We ran r2SCAN+rVV10//rev-vdW-DF2 on the reaction Hf(cyclo[CCHCHCHCH])(NH)Cl* → Hf(NH)Cl* + cyclo[CCHCHCHCH]* on Hf/N-terminated HfN(100) (remark: the same calculation in rev-vdW-DF2 missed its lab check; the saddle has no imaginary mode on a rigid slab; a much lower path may exist; DFT didn't follow the whole path) and found that its forward activation barrier from the adsorbed reactant is 2.46 eV.

We ran r2SCAN on tungsten-vacancy-assisted migration of tungsten-site molybdenum in wolfram (Im-3m, No. 229) (path: the lowest for long-range travel) and found that its migration energy barrier is 1.91 eV.

We ran r2SCAN+rVV10 on PH3 adsorbed on bare tetragonal SrTiO3(001), SrO-ended (coverage 0.83 per nm², intact) (remark: the real surface's reconstruction is left out) and found that its deformation energy of the substrate is 0.01 eV, its deformation energy of the adsorbate is 0.00 eV, its adsorbate-surface interaction energy relative to the deformed fragments is -0.42 eV, its nonlocal vdW term of the adsorption energy is -0.14 eV, its change in zero-point vibrational energy on adsorption is 0.06 eV and its highest harmonic vibrational frequency of the adsorbate is 2420 cm⁻¹.

We ran ωB97X-D3(BJ) on the transition state of the gas-phase protolysis Ru(MeCp)2 + HI → Ru(MeCp)I + MeCpH (singlet path; MeCpH: 1-methylcyclopentadiene) and found that its magnitude of the imaginary vibrational frequency is 304 cm⁻¹ and its Σq_Hirshfeld (atoms of reactant 1) is 0.56 e.

We ran DD-PBE0 on HSE06 geometries on hafnium-site barium in monoclinic hafnium dioxide (defect charge -1, electron spin 1/2, point symmetry ~C1) (remark: this charge is never the stable one) and found that its total spin population on the Ba atoms is 0.02 electrons, its total spin population on the Hf atoms is -0.03 electrons and its total spin population on the O atoms is 1.00 electrons.

When an indium monovacancy next to oxygen-site nitrogen in bixbyite indium sesquioxide (charge 0, spin 1, on the In site with 6 O at a mean 2.19 Å, about C1 symmetry, nucleus: In with 5 O at 2.09 to 2.18 Å, 3.47 Å from the atom with the most spin) is calculated with HSE06 (remark: the isotropic part lacks core polarization), the Fermi contact hyperfine parameter a of ¹¹⁵In is 9.78 MHz and the axial hyperfine parameter b for indium-115 (with A∥ = a + 2b) is 2.91 MHz.

We ran r2SCAN+rVV10 on antipolar orthorhombic (Pbca) HfO2 co-doped with 3.12 cat.% La and 3.12 cat.% P (cell and ions relaxed to zero stress, single Hf30LaPO64 SQS cell) and found that its ECN(O) is 3.2 and its d_mean(O), bond length is 2.095 Å.

When interstitial hydrogen next to an aluminum monovacancy in θ-aluminium oxide (charge -1, spin 1/2, on the Al site with 4 O at a mean 1.77 Å, about Cs symmetry, nucleus: Al with 4 O at 1.75 to 1.80 Å, 4.32 Å from the atom with the most spin, mean of 2 alike) is calculated with r2SCAN on HSE06 geometries (remark: the isotropic part lacks core polarization), the ²⁷Al isotropic hyperfine coupling constant is 0.66 MHz and the ²⁷Al anisotropic hyperfine constant b (A∥ = a + 2b) is 0.34 MHz.

When C on Si's site next to a vacancy of O in alpha-quartz SiO2 (P3221) (net spin 0 μB at charge 0 and 1 μB at charge -1, in a metastable form at charge -1) is calculated with HSE06 (remark: from an extrapolated curve; such barriers missed their lab check, and real ones can be far lower), the classical thermal barrier for electron capture from the 1D configuration-coordinate model, starting charge state 0 is 0.31 eV and the electron capture barrier from Marcus theory (initial charge state 0) is 0.28 eV.

When a freestanding (100)-oriented Hf0.5Zr0.5O2 thin film 6 cation layers thick, cut from the ferroelectric orthorhombic Pca2_1 phase (polar axis ∥ c, Hf–Zr alternating planes, 1×2 cell, bare, 2 Sc on Hf and 1 V_O per 51 Å² cell, dopants one cation layer beneath the surface at the lower-vacuum-level face (as found before doping)) is calculated with one-shot HSE06 on r2SCAN+rVV10 orbitals and geometries (remark: not checked against measurements; the doped film is only metastable), the E_sol(Sc), bixbyite Sc2O3 consumed, monoclinic HfO2 released is 0.476 eV per Sc.

When a perfect crystal of CsCl-type NiAl (pulled normal to (112) at 0 K with the lateral lattice held and no shear, in its smallest cell, which allows no slip) is calculated with PBEsol (remark: not checked against measurements), the maximum normal stress in a first-principles tensile test is 28.0 GPa.

We ran transition-state theory on r2SCAN+rVV10 on a single zinc adatom at the B-type step edge, with its triangular microfacet, on copper (111) (remark: this method missed its lab check on barriers; the prefactor is assumed, and may be tenfold off) and found that its Γex per path for step descent at 25 °C is 5e+08 s⁻¹, its Γex per path for step descent at 100 °C is 2.5e+09 s⁻¹, its Γex per path for step descent at 250 °C is 1.6e+10 s⁻¹ and its Γex per path for step descent at 400 °C is 4.5e+10 s⁻¹.

When HI* → H* + I* on CH2CHCH2-precovered Ir(111) (2.9 CH2CHCH2/nm²) (supercell area of 1.03 nm²) is calculated with harmonic transition-state theory on rev-vdW-DF2 (remark: this method missed its lab check on clean surfaces' barriers; any barrier to entering the layer is left out; no saddle, as the path falls straight to the products), the log10 of the reactive sticking coefficient at 300 °C, neglecting site blocking by the layer is 0.0.

We ran ωB97M-V with measured sublimation enthalpies on the reaction CoCp2(g) + 10 O2(g) → Co(s) + 10 CO2(g) + 5 H2(g) (remark: this method missed its lab check) and found that its enthalpy of reaction at 298 K is -43.19 eV.

We ran r2SCAN molecular dynamics on a recoiling N atom in BN (hexagonal BN structure, bonded to 3 B, 192-atom cell at 0 K, at r2SCAN+rVV10's lattice, kicked along [-0.1 -0.52 0.62 1], 77° from pointing at a bonded neighbour, on a line that passes 1.2 Å from the B atom 3.0 Å ahead, one trajectory after a recoil of 24.8 eV) and found that its time of maximum potential energy is 52.4 fs, its recoil atom displacement at peak potential energy is 3.14 Å, its shortest B-B interatomic distance in the supercell during the trajectory is 2.01 Å, its minimum B–N distance reached in the cell is 1.19 Å and its shortest N-N interatomic distance in the supercell during the trajectory is 1.33 Å.

We ran one-shot HSE06 on r2SCAN+rVV10 orbitals and geometries on a free-standing (100) film of 7 cation layers cut from rock salt (Fm-3m) MgO (3×3 cell, bare, doped with 1 Be for Mg per 79 Å² cell, dopants in the second cation layer) (remark: not checked against measurements) and found that its solution energy (taking up wurtzite BeO and giving off rock-salt MgO) is 1.683 eV per Be.